Simulation summary

crystal & space group & method & result \\
\hline
LaAuSnTe$_3$ (lanthanum gold tin telluride) & No. 11 & r²SCAN+rVV10 shifted to the HSE06 gap & computed absorption onset energy minus bandgap 0.46 eV; direct optical absorption onset E$_{onset}$ at 10 μm⁻¹ 1.92 eV; 589 nm absorption coefficient due to k-conserving transitions 19 per μm; ideal solar cell efficiency for a 0.5 μm thick absorber with direct absorption only 18.4 % \\
Ca$_2$Rh$_3$PtGe$_4$ (calcium rhodium platinum germanide) & No. 115 & r²SCAN & optical absorption per unit volume of a small spherical particle in water between 400 and 700 nm 27 μm²/μm³; optical absorption per unit volume of a small spherical particle in water between 700 and 1350 nm 4.6 μm²/μm³ \\